DFT results

Hf3TiIn2Al2 intermetallic in I4mm, #107 | DFT (LDA) (remark: doubtful: it includes the strain energy of another functional's geometry) | mixing enthalpy with respect to P4/mmm Ti2InAl and P4/mmm Hf2InAl: 5.786 meV per atom